DFT results

According to r2SCAN+rVV10, aluminum- and antimony-doped TiO2 anatase (4 Al and 4 Sb in place of titanium in 8 formula units) (space group P2/c, lowest-energy configuration sampled, fully relaxed at zero pressure) (remark: not checked against measurements) has a computed energy gap of 3.39 eV.

At the DFT (PBEsol) level, rutile TiO2 with 1 Zr for Ti in 8 formula units ((110) film clamped to the lattice of SnO2, space group P1) (remark: not checked against measurements; functionals give different space groups; for one orientation of the dopants) shows a computed energy gap of 2.27 eV.

According to r2SCAN+rVV10, the 180° domain wall on (11-20) in R3c LiTaO3 (the Y wall, at -2% biaxial strain across the polar axis) (remark: not checked against measurements) has a computed energy gap (of a single domain, on the supercell's k-mesh) of 4.46 eV, a computed energy gap (with the walls, on the supercell's k-mesh) of 4.10 eV, a valence band maximum relative to that of a single domain of 0.05 eV and a CBM relative to the single-domain CBM of -0.30 eV.

According to HSE06 on r2SCAN+rVV10 geometries, a bilayer of MoSSe (S-Mo-Se from the bottom) in AbA BaB stacking (registry given bottom first, anions in caps) (remark: not checked against measurements) has a computed energy gap of 1.23 eV.

At the DFT (PBEsol) level, perovskite SrZrO3 with 6 Ca for Sr in 8 formula units (one quasi-random cell, stress-free, space group P21/m) (remark: not checked against measurements) shows a computed energy gap of 3.96 eV.

According to r2SCAN+rVV10, rutile-structured TiO2 with 2 aluminum substituted for titanium and 1 missing oxygen atom per 16 formula units (lowest arrangement found, (110) film strained 50% of the way to the lattice of SnO2, space group Cm) (remark: not checked against measurements; the rutile cell can't hold a distortion that may lower it; for one orientation of the dopants) has a computed energy gap of 2.34 eV.

According to HSE06 on r2SCAN+rVV10 geometries, polar Pca2₁ Hf0.5Zr0.5O2 with cation-site Y and anion-site F fractions of 6.25% and 3.12% respectively (zero external stress, single Hf15Zr15Y2O62F2 SQS cell, concerted ferroelectric switching via tetragonal geometry) has a computed energy gap (at the transition state) of 5.96 eV.

As measured, V2O3 (phase not stated) has a band gap of 0.6 eV (approximate, insulating phase below about 150 K). According to optB88-vdW//rev-vdW-DF2, corundum V2O3 (remark: open d shells are described poorly without a U; on a k-mesh that can miss the band edges) has a computed energy gap of 0.00 eV.

According to HSE06 on r2SCAN+rVV10 geometries, one layer of InSe placed on one layer of In2Se3 in its polar α phase (1×1 InSe on the octahedral side of a 1×1 polar layer, the latter strained to match with its dipole pointing away from the interface) (remark: not checked against measurements) has a computed energy gap of 1.10 eV.

According to HSE06 on r2SCAN+rVV10 geometries, tin-doped ZrO2, antipolar orthorhombic phase (Pbca), dopant concentration 6.25% of cation sites (zero pressure, one Zr30Sn2O64 SQS) (remark: not checked against measurements) has a computed energy gap (counting any defect levels) of 5.28 eV.

According to r2SCAN meta-GGA, wurtzite GaN with Be on 25% of the cation sites and Sn on 25% of the cation sites (stress-free, one quasi-random Ga24Be12Sn12N48 cell) (remark: the same calculation in HSE06 missed its lab check) has a computed energy gap (counting any defect levels) of 1.46 eV.

At the r2SCAN+rVV10 level, AlN:Lu (25 cat%), layered hexagonal structure with the layers fixed flat (zero pressure, one Al36Lu12N48 SQS) (remark: the same calculation in HSE06 missed its lab check) shows a computed energy gap (counting any defect levels) of 2.24 eV.

At the HSE06 on r2SCAN+rVV10 geometries level, wurtzite AlN co-doped with Zn (12.5% of cation sites) and Si (12.5% of cation sites) (zero stress, single Al36Zn6Si6N48 SQS, homogeneous polarization switching via the nonpolar h-BN-like phase) shows a computed energy gap (at the transition state) of 3.49 eV.

According to HSE06 on r2SCAN+rVV10 geometries, TiO2 in its rutile form ((001) film, +0.5% epitaxial strain, I212121 structure) (remark: not checked against measurements; its symmetry isn't settled) has a computed energy gap of 3.40 eV.

According to HSE06 on r2SCAN+rVV10 geometries, m-phase Hf0.5Zr0.5O2 (P21/c) with a cerium content of 12.5% of all cations (zero pressure, one Hf14Zr14Ce4O64 SQS) (remark: not checked against measurements) has a computed energy gap (counting any defect levels) of 3.96 eV.

At the DFT (PBEsol) level, GaN:Sc (16.7 cat%), layered hexagonal structure with the layers fixed flat (in-plane lattice fixed to that of wurtzite (0001) at -2% biaxial strain, one Ga40Sc8N48 special quasirandom structure) (remark: the same calculation in HSE06 missed its lab check) shows a computed energy gap (counting any defect levels) of 2.13 eV.

According to HSE06 on r2SCAN+rVV10 geometries, wurtzite AlN with Zn on 6.25% of the cation sites and W on 2.08% of the cation sites (stress-free, one quasi-random Al44Zn3WN48 cell, uniform polarization reversal through the layered hexagonal structure) has a computed energy gap (at the transition state) of 2.07 eV.

At the HSE06 on r2SCAN+rVV10 geometries level, Gd-substituted Ga0.75Sc0.25N in the zinc blende structure, with a Gd cation site fraction of 4.17% (zero pressure, one Ga34Sc12Gd2N48 SQS) (remark: this method missed its lab check; 4f levels left out) shows a computed energy gap (counting any defect levels) of 3.46 eV.

At the optB86b-vdW level, a stack of MoSe2, WSe2 and WSe2 (bottom to top) in AbA BaB AcA stacking (sites lettered from the bottom, anions in capitals, strained to a common lattice) (remark: not checked against measurements) shows a computed energy gap of 1.07 eV.

According to HSE06 on r2SCAN+rVV10 geometries, monoclinic (P21/c) HfO2 with Sr on 6.25% of the cation sites and compensating vacancies on 3.12% of the O sites (clamped to the polar phase's (001) plane at -2% biaxial strain, in its own lowest orientation, one quasi-random Hf30Sr2O62 cell) (remark: not checked against measurements) has a computed energy gap (counting any defect levels) of 5.21 eV.

At the optB86b-vdW level, a 5-layer stack of H-MoTe2 in AbA BcB CaC AbA BcB stacking (registry given bottom first, anions in caps) (remark: not checked against measurements) shows a computed energy gap of 0.78 eV.

According to HSE06 on r2SCAN+rVV10 geometries, layered hexagonal (held flat) AlN with Dy on 16.7% of the cation sites (stress-free, one quasi-random Al40Dy8N48 cell) (remark: this method missed its lab check; 4f levels left out) has a computed energy gap (counting any defect levels) of 3.15 eV.

At the r2SCAN+rVV10 level, titanium-doped Hf0.5Zr0.5O2, antipolar orthorhombic phase (Pbca), dopant concentration 6.25% of cation sites (in-plane lattice fixed to the polar phase's (111) plane at -3% biaxial strain, most stable orientation of this phase, one Hf15Zr15Ti2O64 special quasirandom structure) (remark: not checked against measurements) shows a computed energy gap (counting any defect levels) of 3.54 eV.

According to DFT (PBEsol), non-polar orthorhombic (Pbcn) Hf0.5Zr0.5O2 with Sc on 6.25% of the cation sites, compensating vacancies on 1.56% of the O sites and uncompensated vacancies on 1.56% of the O sites (stress-free, one quasi-random Hf15Zr15Sc2O62 cell) (remark: not checked against measurements; an electronic state is unsure) has a computed energy gap (counting any defect levels) of 1.08 eV.

At the r2SCAN+rVV10 level, Sr2ZrO4 (P42/ncm) (remark: this method missed its lab check) shows a computed energy gap of 3.90 eV.

At the HSE06 on r2SCAN+rVV10 geometries level, Pca2₁ ZrO2 with 6.25% Ti on the cation sites (-2% biaxially strained (111) film, disorder represented by a single Zr30Ti2O64 SQS, concerted polarization flip along the tetragonal pathway) shows a computed energy gap (at the transition state) of 4.80 eV.

According to HSE06 on r2SCAN+rVV10 geometries, P21/c HfO2 (pinned to the (011) surface mesh of the polar phase at -3% biaxial strain, own lowest-energy film orientation) (remark: not checked against measurements) has a computed energy gap of 5.92 eV.

At the DFT (PBEsol) level, t-Hf0.5Zr0.5O2:Sm (P42/nmc) with 18.8% Sm on the cation sublattice and 4.69% charge-compensating V_O on the O sublattice (zero pressure, one Hf13Zr13Sm6O61 SQS) (remark: not checked against measurements; the tetragonal cell is distorted, and is tetragonal only on average; nearer to cubic than to tetragonal; 4f levels left out) shows a computed energy gap (counting any defect levels) of 3.65 eV.

According to HSE06 on r2SCAN+rVV10 geometries, Mn-doped polar orthorhombic Hf0.5Zr0.5O2 (Pca2₁) with Mn on 6.25% of cation sites and charge-compensating vacancies on 3.12% of O sites (zero external stress, single Hf15Zr15Mn2O62 SQS cell, lowest-lying free (unconstrained) switching path found, 32-f.u. cell) has a computed energy gap (at the transition state) of 3.70 eV.

According to HSE06 hybrid DFT, oxygen-deficient m-Hf0.75Zr0.25O2, S.G. P21/c, 1.56% of the oxygen sublattice vacant without charge compensation (zero pressure, one Hf24Zr8O63 SQS) (remark: not checked against measurements) has a computed energy gap (counting any defect levels) of 2.43 eV.

According to r2SCAN meta-GGA, t-HfO2:Y (P42/nmc) with 6.25% Y on the cation sublattice and 1.56% charge-compensating V_O on the O sublattice (in-plane lattice fixed to the polar phase's (001) plane at +3% biaxial strain, most stable orientation of this phase, one Hf30Y2O63 special quasirandom structure) (remark: not checked against measurements; the tetragonal cell is distorted, and is tetragonal only on average) has a computed energy gap (counting any defect levels) of 5.09 eV.

At the r2SCAN meta-GGA level, t-ZrO2:Ca (P42/nmc) with 3.12% Ca on the cation sublattice and 1.56% charge-compensating V_O on the O sublattice (in-plane lattice fixed to the polar phase's (111) plane at -2% biaxial strain, most stable orientation of this phase, one Zr31CaO63 special quasirandom structure) (remark: not checked against measurements) shows a computed energy gap (counting any defect levels) of 4.51 eV.